Computed values

When CdMgTe2 (R3m, rhombohedral) is calculated with r²SCAN+rVV10 (remark: doubtful: it includes the strain energy of another functional's geometry), the formation enthalpy is -0.76 eV atom⁻¹.
When FeMnO8S2 (C2/m, monoclinic) is calculated with PBEsol (remark: doubtful: it includes the strain energy of another functional's geometry), the formation enthalpy is -1.35 eV atom⁻¹.
When PtNiSi2 (Pmn21) is calculated with PBEsol (remark: doubtful: it includes the strain energy of another functional's geometry), the formation enthalpy is -0.63 eV atom⁻¹.
When BiS3Sb (Cm, monoclinic) is calculated with PBE+D3(BJ), the formation enthalpy is -0.37 eV atom⁻¹.
We ran LDA on BrCsI2Tl (P4/mmm, tetragonal) and found that its formation enthalpy is -1.28 eV atom⁻¹.
We ran optB88-vdW on N2SiZn (R3m, rhombohedral) (remark: doubtful: it includes the strain energy of another functional's geometry) and found that its formation enthalpy is -0.75 eV atom⁻¹.
When Co2Ni2Pt (R3m, rhombohedral) is calculated with PBEsol, the formation enthalpy is 0.05 eV atom⁻¹.
We ran r2SCAN on ZnIn3Se3S (Pm-3m) and found that its formation enthalpy is -0.53 eV atom⁻¹.
We ran LDA on AlIn7Te2Se3S3 (P3m1) and found that its formation enthalpy is -0.49 eV atom⁻¹.
We ran PBEsol on Ag3Au2Eu (Cmmm, orthorhombic) and found that its formation enthalpy is -0.30 eV atom⁻¹.
We ran r2SCAN on PdSeTe (P2_13, cubic) and found that its formation enthalpy is -0.30 eV atom⁻¹.
We ran PBE on Pb2W (P6_222, hexagonal) (remark: doubtful: it includes the strain energy of another functional's geometry) and found that its formation enthalpy is 1.16 eV atom⁻¹.
We ran r2SCAN on HfO16Si6Ti (C2, monoclinic) (remark: doubtful: it includes the strain energy of another functional's geometry) and found that its formation enthalpy is -3.12 eV atom⁻¹.
We ran SevenNet-0 (machine-learned potential) on O4SiTi (C2, monoclinic) and found that its formation enthalpy is -2.96 eV atom⁻¹.
When WIr3O8 (P2/m) is calculated with rSCAN (remark: doubtful: it includes the strain energy of another functional's geometry), the formation enthalpy is -1.24 eV atom⁻¹.
When MgZn2O3 (R3) is calculated with PBE, the formation enthalpy is -1.85 eV atom⁻¹.